When a (100) film of CaCo4As2 (about 14 Å thick (on the ordered crystal's own axes)) is calculated with r2SCAN meta-GGA, the magnetic moment is 0.76 Bohr magnetons per atom.

We ran r2SCAN meta-GGA on the (100) face of orthorhombic TaWO$_{4}$ (Pmn2$_{1}$, No. 31) (thickness t = 5.5 Å) and found that its ionization potential is 4.29 eV.

When the (100) face of monoclinic CoNiInSb (P2$_{1}$, No. 4) (thickness t = 14.6 Å) is calculated with DFT (PBEsol), the work function φ is 4.42 eV.

When the Co$_\text{Zn}$ defect in tetragonal AgZn$_{2}$Ga (P4/mmm, No. 123) (1/16 substitution) is calculated with BEEF-vdW (remark: doubtful: it includes the strain energy of another functional's geometry), the energy of substitution is 0.03 eV.

We ran EAM (force field) on Ag7PdAl (Imm2) and found that its bulk elastic modulus is 104 GPa.

We ran PBEsol+DMFT on the (110) surface of VNi8 (I4/mmm) (10.4 Å film) and found that its largest persistent d-electron local moment in the paramagnet is 0.281 μB, its largest instantaneous d-shell magnetic moment is 1.888 μB and its m*/m$_{band}$ is 1.922.

When a sheet of CaTlSCl (R3m) (1 layer) is calculated with HSE06 hybrid DFT (remark: doubtful), the electron affinity χ is 4.01 eV.

When the I$_\text{i}^{0}$ defect in trigonal NbVI$_{6}$ (P-31m, No. 162) (24-atom simulation cell) is calculated with HSE06+D3(BJ), the net spin magnetization integrated over the cell is 7 μB and the largest on-site spin moment is 2.616 μB.

We ran HSE12s on the (010) face of monoclinic Zr$_{3}$Ni$_{2}$Si$_{4}$ (C2/m, No. 12) (thickness t = 7.8 Å) (remark: doubtful: it includes the strain energy of another functional's geometry) and found that its surface energy σ is 2.10 J m-2.

We ran TM on tetragonal YMnCrSi$_{2}$ (I-4m2, No. 119) and found that its density of states N(E) averaged over approximately E$_{F}$ ± 0.4 eV is 0.622 states/eV per atom, its spin polarization near E$_{F}$ is 6.03 % and its largest on-site spin moment is 3.012 μB.

We ran MACE-MPA-0 (machine-learned potential) on the (101) face of tetragonal TiBi$_{2}$ (I4/mcm, No. 140) (thickness t = 11.2 Å) and found that its surface energy σ is 0.55 J m-2.

We ran DFT (PBEsol) on the V$_\text{Ru}^{0}$ defect in tetragonal Zr$_{4}$RuPd (P4/mmm, No. 123) (24-atom supercell, referenced to the pure elements) and found that its E$_{f}$ is 1.83 eV.

We ran BEEF-vdW on the As$_\text{i}^{0}$ defect in monoclinic La$_{6}$AsP$_{2}$Se$_{3}$ (C2/m, No. 12) (36-atom simulation cell) and found that its density of states N(E) averaged over approximately E$_{F}$ ± 0.4 eV is 0.427 states/eV per atom.

We ran rev-vdW-DF2 on rhombohedral tin(IV) sulfide (R-3m, No. 166) and found that its calculated widest gap in the density of states around E$_{F}$ is 1.334 eV and its calculated HOMO-LUMO energy gap ΔE$_{HL}$ is 1.334 eV. When SnS2 (hexagonal, P-3m1) is measured, the band gap is 2.22 eV (300 K).

When monoclinic ScTi$_{7}$Ni$_{4}$ (Cm, No. 8) (near configuration) is calculated with HSE06 hybrid DFT, the density of states N(E) averaged over approximately E$_{F}$ ± 0.4 eV is 0.577 states/eV per atom.

We ran rev-vdW-DF2 on the (110) face of tetragonal Mg$_{4}$ScSe$_{5}$ (I4/mmm, No. 139) (thickness t = 10.8 Å) and found that its density of states N(E) averaged over approximately E$_{F}$ ± 0.2 eV is 0.326 states/eV per atom.